DFT results

TiAl₃ in I4/mmm, Ru_Al center, Al 4d site, D0_22 structure by r2SCAN + defect scattering theory (remark: not checked against measurements) => isotropic average of the dilute-limit defect resistivity per at.% 45.9 μΩ cm per at.%, Δρ_0,a/c in the dilute limit 43.7 μΩ cm per at.%, residual resistivity increase per at.% of defects along [001], dilute limit 50.1 μΩ cm per at.%
hydroxylated α-Al2O3(0001), with 15.3 bridging OH per nm², reaction (O)2AlMe* + H2O → (O)2Al(OH)* + CH4 (co-reactant's ligand exchange; following O-H* + AlMe3 → O-AlMe2* + CH4 and then O-H* + O-AlMe2* → (O)2AlMe* + CH4; the grafted Al is bonded to one Al, two O and one OH of the surface), 1.37 nm² cell by RPBE//r2SCAN+rVV10 (remark: not checked against measurements) => reactant adsorption energy (negative if bound) -0.28 eV, ΔE_rxn from the separated reactants to the separated products -0.73 eV, reaction energy ΔE, separated reactants → separated products, at the most favorable site found -1.32 eV, reaction energy from separated reactants to adsorbed products, before desorption -0.63 eV, E_des (product) -0.10 eV
amorphous In-Ga-Zn-O (In:Ga:Zn = 2:1:1), O atom (bonded to 3 In and 1 Zn; 3.82 Å from the defect) at an O vacancy (charge +2; the missing O was bonded to 2 In and 2 Zn; nearest metals Zn at 1.8 Å, Zn at 2.1 Å, In at 2.3 Å, In at 2.7 Å and Ga at 3.3 Å) by LAK on r2SCAN geometries (remark: such values missed their lab check; a learned potential made the glass; includes a lasting rearrangement of the glass) => ¹⁷O C_Q 3.46 MHz
gas-phase reaction PbCl → Pb + Cl by a collision-limit estimate on PBE0-D3(BJ) (remark: not checked against measurements; spin-orbit coupling is treated only roughly) => common logarithm of an upper bound on the high-pressure-limit rate constant in s⁻¹ at 200 °C -20.3, common logarithm of an upper bound on the high-pressure-limit rate constant in s⁻¹ at 300 °C -14.3, common logarithm of an upper bound on the high-pressure-limit rate constant in s⁻¹ at 400 °C -10.1
β-Si₃N₄, Cr_Si center, charge -1, spin 3/2, about Cs symmetry, nucleus: N with 2 Si at 1.68 Å and 1 Cr at 1.89 Å, 1.89 Å from the atom with the most spin by HSE06 => ¹⁴N isotropic hyperfine coupling constant -4.47 MHz, b(¹⁴N) in A∥ = a + 2b 0.74 MHz, ¹⁴N quadrupole coupling constant e²qQ/h -1.85 MHz, asymmetry parameter of the electric-field-gradient (EFG) tensor 0.25, atomic spin population (Voronoi partitioning) 0.027 electrons, s-projected spin magnetization within the atom's PAW sphere -0.005 electrons
the gas-phase reaction Ga(vinyl)3 → Ga(vinyl)2 + vinyl by a collision-limit estimate on CCSD(T)//PBE0-D3(BJ) (remark: not checked against measurements) => common logarithm of an upper bound on the high-pressure-limit rate constant in s⁻¹ at 200 °C -20.5, common logarithm of an upper bound on the high-pressure-limit rate constant in s⁻¹ at 300 °C -13.5, common logarithm of an upper bound on the high-pressure-limit rate constant in s⁻¹ at 400 °C -8.6
gaseous c-C4F8O, name: octafluorotetrahydrofuran by r2SCAN-D4//ωB97X-D3(BJ) (remark: this method's mean absolute error is over its lab check's limit) => VIE 11.84 eV
(100) face of ZnCl₂ in the δ phase, reaction Zn* + 2 Cl* + CO(g) → Zn vacancy + ZnCl2(CO)(g) at a top Zn atom (originally bonded to 4 Cl), surface area of 1.82 nm² per cell by ωB97M-V//r2SCAN+rVV10 (remark: not checked against measurements) => overall ΔE per removed atom 2.37 eV
quartz (SiO₂) in P3₂21, (F_O–As_Si) defect complex, charge +1, spin 1/2, about C1 symmetry, nucleus: O with 1 Si at 1.66 Å and 1 As at 1.69 Å, 1.69 Å from the atom with the most spin by HSE06 (remark: this charge is never the stable one) => ¹⁷O isotropic hyperfine coupling constant -45.4 MHz, ¹⁷O anisotropic hfi parameter (A∥ − a)/2 -26.1 MHz, C_Q(¹⁷O) -8.23 MHz, asymmetry parameter of the electric-field-gradient (EFG) tensor 0.28, atomic spin population (Voronoi partitioning) 0.138 electrons, s-projected spin magnetization within the atom's PAW sphere 0.006 electrons
ordered Hf₀.₅Zr₀.₅O₂ in Pc, Nᵢ center, polar orthorhombic phase, Hf and Zr in alternate (001) planes, charge +2, spin 1/2, about C1 symmetry, nucleus: Hf with 7 O at 2.07 to 2.30 Å, 3.09 Å from the atom with the most spin by r2SCAN on HSE06 geometries => atomic spin population (Voronoi partitioning) 0.011 electrons
aqueous [Hf(OH)4(H2O)2], distorted octahedral, singlet by B3LYP-D4/C-PCM with no outer waters => maximum harmonic frequency ω_max 3856 cm⁻¹
Lu-doped, O-deficient tetragonal ZrO₂ (P42/nmc) with Lu on 6.25% of cation sites and compensating vacancies on 1.56% of O sites, ε_xx = ε_yy = 0% referred to the polar phase's (001) plane, this phase's own lowest-energy orientation, one SQS realization, Zr₃₀Lu₂O₆₃ by r2SCAN+rVV10 (remark: not checked against measurements) => tr(ε_∞)/3 5.01
porous carbon-doped oxide (SiCOH) with a methyl-to-silicon ratio of 2:3 (Si₂₇C₁₈O₄₅H₅₄ supercell), one CH4 molecule, bottleneck of one cell, centre to nearest atom in the undisturbed glass: 3.16 Å, closest contact: H–H 2.90 Å, transition state by r2SCAN+rVV10 (remark: the glass is a bond-switching model) => molecular Bader charge 0.00 e, longest molecular bond length 1.091 Å, maximum atomic displacement of the glass 0.14 Å, glass-network distortion energy ΔE_dist 0.00 eV
the reaction Al(CH3)(Cp)* → Al(Cp)* + CH3* on Al/Rh-terminated RhAl(110) by optB88-vdW//rev-vdW-DF2 (remark: this method puts whole depositions too far uphill) => energy change of the surface reaction, each species adsorbed on its own 0.16 eV
interstitial H in amorphous In-Sn-Zn oxide (In:Sn:Zn = 3:1:2), charge -1, as a hydroxyl whose O is bonded to Zn at 1.98 Å, Zn at 2.01 Å, In at 2.24 Å, with the next O 1.5 Å from H by r2SCAN (remark: a learned potential made the glass; this method's wavenumbers just missed their lab check) => O-H stretching vibration wavenumber without anharmonic correction 2611 cm⁻¹, d(O–H) 1.020 Å, H Bader charge 0.62 e
a free-standing (110) film of 9 cation layers cut from rock salt (Fm-3m) AlN, bare by HSE06 on r2SCAN+rVV10 geometries (remark: not checked against measurements) => surface energy σ (mean of both faces) 3.52 J/m2, total energy minus that of bulk wurtzite (B4, P63mc) 874.7 meV per cation, energy of the crystal that it was cut from relative to the bulk wurtzite (P63mc) phase 313.3 meV per cation, absolute difference in E_vac between the top and bottom surfaces 0.02 eV
amorphous In-Ga-Zn-O (In:Ga:Zn = 1:1:2), O atom (bonded to 3 In and 1 Ga at 1.91 to 2.41 Å), melt-quench model no. 5, without defects by r2SCAN (remark: such values missed their lab check; a learned potential made the glass) => ¹⁷O C_Q 1.69 MHz, EFG tensor asymmetry 0.79
polar orthorhombic (Pca21) Hf0.5Zr0.5O2 with In on 18.8% of the cation sites and compensating vacancies on 4.69% of the O sites, stress-free, one quasi-random Hf13Zr13In6O61 cell, single domain, axis 1 the long one and 3 along the polarization as counted from fluorite by r2SCAN+rVV10 (remark: not checked against measurements; the polar phase is strongly distorted; a more distorted form of the stress-free polar phase is lower) => e33 piezoelectric coefficient -0.44 C/m², e31 piezoelectric coefficient -0.26 C/m², e32 piezoelectric coefficient -0.85 C/m², e15 piezoelectric coefficient 0.01 C/m², e24 piezoelectric coefficient 0.60 C/m²
gas-phase reaction ZrCl2 → ZrCl + Cl by a collision-limit estimate on PBE0-D3(BJ) (remark: not checked against measurements; a ground state's spin is unsure; spin-orbit coupling is treated only roughly) => common logarithm of an upper bound on the high-pressure-limit rate constant in s⁻¹ at 200 °C -40.8, common logarithm of an upper bound on the high-pressure-limit rate constant in s⁻¹ at 300 °C -30.9, common logarithm of an upper bound on the high-pressure-limit rate constant in s⁻¹ at 400 °C -23.9
amorphous In-Ga-Zn oxide (In:Ga:Zn = 4:2:3), O atom (neighbours Ga at 1.90 Å (which has 4 O), Ga at 1.99 Å (4 O), In at 2.19 Å (5 O), In at 2.54 Å (5 O); 2.11 Å from the defect) at an O vacancy (charge +2; the missing O was bonded to 3 In; nearest metals In at 2.3 Å, In at 2.4 Å, In at 2.7 Å, Ga at 3.0 Å and Zn at 3.1 Å), 1 eV broadening, energy scale calibrated to ZnO's measured peak by r2SCAN with a full core hole (remark: not checked against measurements; a learned potential made the glass; includes a lasting rearrangement of the glass) => σ_peak (O K-edge absorption, 1st of 4 peaks) 0.82 Mb, O K-edge absorption cross section at the 2nd of 4 peaks 0.84 Mb, oxygen K-edge X-ray absorption cross section at peak 3 of 4 0.99 Mb, O K-edge absorption cross section at the 4th of 4 peaks 0.41 Mb
clean Si(100)-p(2×2) (buckled dimers) + 5.1 HCl/nm², recoil ejection of SiHCl from the surface, 1.18 nm² cell, 0 K, initial velocity along the outward normal given to the whole SiHCl unit, which is anchored by 2 Si-Si bonds and whose Si sits 1.93 Å below the top atom by r2SCAN molecular dynamics (remark: this method missed its lab check on differences between elements' cohesive energies; the threshold for a recoil of one of its atoms alone could be quite different) => recoil energy threshold 5.89 eV, threshold recoil energy / frozen-atom removal energy 1.36
polar orthorhombic (Pca21) HfO₂ with Cd on 6.25% of the cation sites and compensating vacancies on 3.12% of the O sites, stress-free, Hf₃₀Cd₂O₆₂ SQS supercell, one configuration by LDA (remark: not checked against measurements) => calculated band gap (counting any defect levels) 3.10 eV
gas-phase dissociative electron attachment e⁻ + BMeCl → BMe + Cl⁻ by ωB97M-V//ωB97X-D3(BJ) (remark: not checked against measurements) => thermochemical threshold at 0 K 0.40 eV
gas-phase ion-pair formation e⁻ + WEtCl5 → WEtCl4⁺ + Cl⁻ + e⁻ by r2SCAN-D4//ωB97X-D3(BJ) (remark: not checked against measurements) => thermochemical threshold at 0 K 6.44 eV